{"formula": "TlPt2S3", "sg": "P-3m1, no. 164", "xc": "r2SCAN meta-GGA", "mean Bader basin volume (Tl) [Å³]": 28.8, "mean Bader basin volume (Pt) [Å³]": 18.3, "mean Bader basin volume (S) [Å³]": 22.8}